Simulation summary

Compound & Symmetry & Functional & Result \\
\hline
CaRh$_2$Si$_2$ & I4/mmm & DFT-r2SCAN & formation enthalpy -1.05 eV per atom \\
BaBr$_2$Cl$_4$ & I422 & DFT-HSE06 & theoretical bandgap 3.19 eV \\